Computed values

Q: What does r²SCAN+rVV10 give for the etch step *NbOCl + *Cl → NbOCl2(g) (the Nb is an adatom, and takes Cl from the terrace) on Nb(110) with 4.9 Cl per nm² on its terrace (1.23 nm² cell) (remark: not checked against measurements)?
A: The reaction energy to the adsorbed products, before desorption is 0.42 eV and the E_rxn to the adsorbed product (lowest-energy configuration found) is 0.20 eV.

Task: estimate the transition-state theory on optB88-vdW//r²SCAN+rVV10 result for the reaction Ru(tmm)(CO)3 → Ru(tmm)(CO)2* + CO* (Ru(tmm)(CO)3 = tricarbonyl(trimethylenemethane)ruthenium) at a full inhibitor layer of hexanethiol (bound by HexSH → C6H13S* + ½ H2; 6.1 per nm²), less one molecule per cell, on clean (111) facet of Cu (1.48 nm² cell, gas at 10 Pa) (remark: not checked against measurements; an unconfirmed saddle; the inhibitors move aside, over an unknown barrier; the product can fall back, so it assumes a further step that takes 1 s; with estimated vibrations).
Answer: log10 of the net turnover frequency in s⁻¹ at 150 °C, neglecting competing reactions -42.2, log10 of the net turnover frequency in s⁻¹ at 250 °C, neglecting competing reactions -36.6 and log10 of the net turnover frequency in s⁻¹ at 350 °C, neglecting competing reactions -32.8

Q: What does optB88-vdW//r²SCAN+rVV10 give for pentanenitrile adsorbed on amorphous SiO₂ surface with an OH density of 4.1 nm⁻² (1.45 nm² cell) (remark: not checked against measurements; one patch of a glass that a learned potential made; the slab has a lower form)?
A: The molecular adsorption energy (negative if bound) is -1.45 eV.

Task: estimate the HSE06 result for Ga on Si's site next to In on Si's site in diamond cubic Si [Fd-3m] (in its lowest form at each charge).
Answer: lowest of the three principal elastic dipole components, charge -1, Fermi level pinned to the VBM (positive = lattice dilation) 4.0 eV, middle eigenvalue of the elastic dipole tensor, charge state -1, EF at the valence band maximum (positive for lattice expansion) 11.8 eV and largest principal elastic dipole component, q = -1, Fermi level referenced to and set at the VBM (positive sign for lattice dilation) 11.8 eV